Computed values

| Compound | Symmetry | Case | Theory | Remark | Solution energy (against bulk Mn and bulk Si) [eV] |
|---|---|---|---|---|---|
| TiSi$_2$ | #63 | Mn substituting for Si, the lowest of the inequivalent sites | optB86b-vdW on r2SCAN geometries | not checked against measurements | 0.68 |